hexagonal AgAuIn4 (P-6m2), m/n superlattice, m = 1, n = 1
functional: DFT-HSE06
density of electronic states g(E) within roughly 0.4 eV on either side of the Fermi level: 0.282 states/eV per atom
frequency of the highest optical mode at Γ in the computed cell: 152.0 1/cm

monoclinic Ag2InGaO4 (P2/c), m/n superlattice, m = 2, n = 2
functional: SevenNet-l3i5 (machine-learned potential)
bulk modulus B: 118 GPa